First-principles data

r²SCAN+rVV10 predicts that an MFM capacitor at V = 0 (film: Pca21 Hf0.5Zr0.5O2 (001), both electrodes: Mo (110)) (thickness 8 cation planes, ordered alloy, bcc Mo electrodes strained onto the film, abrupt single-domain, P with respect to cubic fluorite, top interface with its first electrode layer replaced by Ti, P directed toward the top) (remark: not checked against measurements; a band edge is near the Fermi level in r2SCAN+rVV10, so carriers may spill into the film; electrons in the film probably pin an interface's barrier) has a change of the top interface's conduction-band barrier relative to the unmodified interface of -1.19 eV.